When an O atom (bonded to 1 In, 1 Ga and 2 Zn; 3.04 Å from the defect) at an O vacancy (charge 0; the missing O was bonded to 3 In; nearest metals In at 1.8 Å, In at 2.0 Å, In at 2.5 Å, Zn at 3.4 Å and Ga at 3.5 Å) in a-In–Ga–Zn–O with cation ratio In:Ga:Zn = 2:3:1 is calculated with HSE06 on r²SCAN geometries (remark: such values missed their lab check; a learned potential made the glass; the sign means little, as η is near 1), the C_Q (e²qQ/h) of ¹⁷O is -2.01 MHz.

We ran LAK on r²SCAN geometries on an O atom (bonded to 2 In and 2 Ga at 1.90 to 2.30 Å) in amorphous In-Ga oxide (In:Ga = 2:1) (defect-free, quenched sample 5) (remark: such values missed their lab check; a learned potential made the glass; the sign means little, as η is near 1) and found that its C_Q (e²qQ/h) of ¹⁷O is 1.90 MHz.

We ran LAK on r²SCAN geometries on an O atom (neighbours Ga at 1.83 Å (which has 4 O), Ga at 1.86 Å (4 O), In at 2.27 Å (5 O); 3.31 Å from the defect) at an O vacancy (charge 0; the missing O was bonded to 3 Ga; nearest metals Ga at 1.7 Å, Ga at 2.2 Å, Ga at 2.2 Å, Ga at 3.4 Å and Ga at 3.5 Å) in amorphous indium gallium oxide with an atomic In:Ga ratio of 1:5 (remark: such values missed their lab check; a learned potential made the glass; includes a lasting rearrangement of the glass) and found that its C_Q (e²qQ/h) of ¹⁷O is 5.16 MHz and its asymmetry parameter η of the electric field gradient tensor is 0.17.

We ran LAK on r²SCAN geometries on an O atom (bonded to 3 Ga; 2.30 Å from the defect) at an O vacancy (charge 0; the missing O was bonded to 3 Ga; nearest metals Ga at 1.5 Å, Ga at 1.6 Å, Ga at 2.3 Å, Ga at 3.4 Å and Ga at 3.4 Å) in amorphous gallium zinc oxide with an atomic Ga:Zn ratio of 5:1 (remark: such values missed their lab check; a learned potential made the glass) and found that its C_Q (e²qQ/h) of ¹⁷O is 4.59 MHz.

When an O atom (bonded to 3 Ga; 3.43 Å from the defect) at an O vacancy (charge +2; the missing O was bonded to 2 Ga and 2 Zn; nearest metals Ga at 2.0 Å, Zn at 2.4 Å, Ga at 2.8 Å, Zn at 2.9 Å and Zn at 3.3 Å) in a-In–Ga–Zn–O with cation ratio In:Ga:Zn = 1:4:1 is calculated with LAK on r²SCAN geometries (remark: such values missed their lab check; a learned potential made the glass), the C_Q (e²qQ/h) of ¹⁷O is 5.33 MHz.

When an O atom (bonded to 1 In and 2 Ga at 1.82 to 2.10 Å) in a-In–Ga–Zn–O with cation ratio In:Ga:Zn = 1:2:1 (pristine, quenched model 6) is calculated with LAK on r²SCAN geometries (remark: such values missed their lab check; a learned potential made the glass), the C_Q (e²qQ/h) of ¹⁷O is 5.21 MHz.

When an O atom (bonded to 3 Ga; to 2 Ga and 1 Zn without the defect; 1.87 Å from the defect) at an O vacancy (charge +2; the missing O was bonded to 2 Ga and 1 Zn; nearest metals Ga at 2.0 Å, Ga at 2.3 Å, Zn at 2.5 Å, Ga at 3.1 Å and Ga at 3.4 Å) in amorphous gallium zinc oxide with an atomic Ga:Zn ratio of 2:1 is calculated with LAK on r²SCAN geometries (remark: such values missed their lab check; a learned potential made the glass; includes a lasting rearrangement of the glass), the C_Q (e²qQ/h) of ¹⁷O is 5.52 MHz.

We ran LAK on r²SCAN geometries on an O atom (bonded to 1 In, 1 Ga and 2 Zn at 1.87 to 2.26 Å) in a-In–Ga–Zn–O with cation ratio In:Ga:Zn = 2:1:2 (pristine, quenched model 7) (remark: such values missed their lab check; a learned potential made the glass) and found that its C_Q (e²qQ/h) of ¹⁷O is 1.63 MHz.

We ran r²SCAN on an O atom (bonded to 3 In and 1 Ga; 3.37 Å from the defect) at interstitial H (charge +1; as a hydroxyl; nearest metals In at 2.5 Å, Ga at 2.7 Å, In at 2.7 Å, In at 2.8 Å and Ga at 2.9 Å) in amorphous indium gallium oxide with an atomic In:Ga ratio of 1:1 (remark: such values missed their lab check; a learned potential made the glass) and found that its C_Q (e²qQ/h) of ¹⁷O is 2.31 MHz and its asymmetry parameter η of the electric field gradient tensor is 0.53.

We ran r²SCAN on an O atom (bonded to 3 In and 1 Zn; 3.34 Å from the defect) at an O vacancy (charge +2; the missing O was bonded to 2 In and 2 Zn; nearest metals Zn at 2.3 Å, In at 2.4 Å, In at 2.4 Å, Zn at 2.7 Å and In at 3.8 Å) in amorphous indium zinc oxide with an atomic In:Zn ratio of 5:1 (remark: such values missed their lab check; a learned potential made the glass) and found that its C_Q (e²qQ/h) of ¹⁷O is -1.82 MHz and its asymmetry parameter η of the electric field gradient tensor is 0.36.

We ran r²SCAN on an O atom (bonded to 3 In and 1 Ga; 3.88 Å from the defect) at interstitial H (charge +1; as a hydroxyl; nearest metals In at 2.5 Å, In at 2.5 Å, Ga at 2.5 Å, Ga at 2.5 Å and In at 2.9 Å) in a-In–Ga–Zn–O with cation ratio In:Ga:Zn = 2:1:1 (remark: such values missed their lab check; a learned potential made the glass) and found that its C_Q (e²qQ/h) of ¹⁷O is 1.48 MHz and its asymmetry parameter η of the electric field gradient tensor is 0.85.

We ran HSE06 on r²SCAN geometries on an O atom (bonded to 1 In and 2 Ga; 3.09 Å from the defect) at an O vacancy (charge +2; the missing O was bonded to 1 In and 2 Ga; nearest metals Ga at 2.1 Å, In at 2.1 Å, Ga at 2.2 Å, Ga at 2.6 Å and Ga at 3.4 Å) in amorphous In-Ga oxide (In:Ga = 1:2) (remark: such values missed their lab check; a learned potential made the glass) and found that its C_Q (e²qQ/h) of ¹⁷O is 5.14 MHz.

When an O atom (bonded to 3 In; to 2 In and 1 Zn without the defect; 2.02 Å from the defect) at interstitial H (charge +1; as a hydroxyl; nearest metals In at 2.6 Å, Zn at 2.6 Å, In at 2.7 Å, In at 2.7 Å and In at 3.0 Å) in amorphous indium zinc oxide with an atomic In:Zn ratio of 2:1 is calculated with LAK on r²SCAN geometries (remark: such values missed their lab check; a learned potential made the glass; includes a lasting rearrangement of the glass), the C_Q (e²qQ/h) of ¹⁷O is 3.23 MHz.

We ran LAK on r²SCAN geometries on an O atom (bonded to 3 In and 1 Ga; 3.84 Å from the defect) at interstitial H (charge -1; as H on metal; nearest metals In at 1.8 Å, Ga at 2.1 Å, In at 2.7 Å, In at 2.9 Å and In at 3.3 Å) in amorphous indium gallium oxide with an atomic In:Ga ratio of 3:1 (remark: such values missed their lab check; a learned potential made the glass; usually not the lowest form at this charge) and found that its C_Q (e²qQ/h) of ¹⁷O is 4.31 MHz.

When an O atom (bonded to 2 In and 1 Ga; 3.19 Å from the defect) at an O vacancy (charge +2; the missing O was bonded to 1 Ga and 3 Zn; nearest metals Zn at 2.4 Å, Zn at 2.5 Å, Zn at 2.6 Å, Ga at 2.7 Å and In at 3.1 Å) in a-In–Ga–Zn–O with cation ratio In:Ga:Zn = 3:2:1 is calculated with LAK on r²SCAN geometries (remark: such values missed their lab check; a learned potential made the glass), the C_Q (e²qQ/h) of ¹⁷O is 4.94 MHz.

We ran r²SCAN on an O atom (bonded to 3 Ga; 3.21 Å from the defect) at interstitial H (charge +1; as a hydroxyl; nearest metals Zn at 2.5 Å, Ga at 2.5 Å, Ga at 2.5 Å, Ga at 2.6 Å and Zn at 2.8 Å) in amorphous Ga-Zn oxide (Ga:Zn = 1:1) (remark: such values missed their lab check; a learned potential made the glass; includes a lasting rearrangement of the glass) and found that its C_Q (e²qQ/h) of ¹⁷O is 5.80 MHz and its asymmetry parameter η of the electric field gradient tensor is 0.28.

We ran LAK on r²SCAN geometries on an O atom (bonded to 3 Ga at 1.82 to 2.00 Å) (the lower in coupling of 2 such) in amorphous Ga<sub>2</sub>O<sub>3</sub> (pristine, quenched model 7) (remark: such values missed their lab check; a learned potential made the glass) and found that its C_Q (e²qQ/h) of ¹⁷O is 5.57 MHz.

We ran HSE06 on r²SCAN geometries on an O atom (bonded to 1 In and 3 Zn; 3.49 Å from the defect) at interstitial H (charge -1; as H on metal; nearest metals Zn at 1.7 Å, Zn at 1.7 Å, Zn at 2.9 Å, Zn at 3.1 Å and Zn at 3.2 Å) in amorphous In-Zn oxide (In:Zn = 1:5) (remark: such values missed their lab check; a learned potential made the glass; usually not the lowest form at this charge) and found that its C_Q (e²qQ/h) of ¹⁷O is -2.57 MHz.

We ran LAK on r²SCAN geometries on an O atom (bonded to 4 In at 2.13 to 2.35 Å) in amorphous In-Ga-Zn oxide (In:Ga:Zn = 4:1:1) (defect-free, quenched sample 5) (remark: such values missed their lab check; a learned potential made the glass; the sign means little, as η is near 1) and found that its C_Q (e²qQ/h) of ¹⁷O is 2.54 MHz.

We ran HSE06 on r²SCAN geometries on an O atom (bonded to 3 In and 1 Zn; 3.35 Å from the defect) at an O vacancy (charge 0; the missing O was bonded to 4 In; nearest metals In at 1.8 Å, In at 1.9 Å, In at 2.3 Å, In at 2.8 Å and Zn at 3.8 Å) in amorphous In-Ga-Zn oxide (In:Ga:Zn = 3:1:1) (remark: such values missed their lab check; a learned potential made the glass; the structure isn't a minimum in HSE06; includes a lasting rearrangement of the glass) and found that its C_Q (e²qQ/h) of ¹⁷O is -2.09 MHz.

We ran r²SCAN with semicore states on an O atom (bonded to 2 In and 2 Zn at 1.92 to 2.12 Å) in amorphous In-Ga-Zn oxide (In:Ga:Zn = 2:1:3) (defect-free, quenched sample 3) (remark: such values missed their lab check; a learned potential made the glass) and found that its C_Q (e²qQ/h) of ¹⁷O is 3.76 MHz.

When an O atom (bonded to 1 In, 1 Ga and 1 Zn; 3.99 Å from the defect) at an O vacancy holding one H (charge -1; as H on metal; the missing O was bonded to 2 In, 1 Ga and 1 Zn; nearest metals In at 1.8 Å, Zn at 1.9 Å, Ga at 2.3 Å, In at 2.6 Å and Zn at 3.0 Å) in amorphous InGaZnO<sub>4</sub> is calculated with r²SCAN (remark: such values missed their lab check; a learned potential made the glass; it may ionize in a larger cell; metals trap two of the electrons, and in HSE06 such forms are almost never as stable as charge +1), the C_Q (e²qQ/h) of ¹⁷O is 4.31 MHz and the asymmetry parameter η of the electric field gradient tensor is 0.78.

When an O atom (bonded to 3 Ga; 2.84 Å from the defect) at an O vacancy (charge 0; the missing O was bonded to 2 Ga and 1 Zn; nearest metals Zn at 1.5 Å, Ga at 1.9 Å, Ga at 2.4 Å, Ga at 2.9 Å and Zn at 3.2 Å) in amorphous gallium zinc oxide with an atomic Ga:Zn ratio of 1:2 is calculated with LAK on r²SCAN geometries (remark: such values missed their lab check; a learned potential made the glass; includes a lasting rearrangement of the glass), the C_Q (e²qQ/h) of ¹⁷O is 5.89 MHz.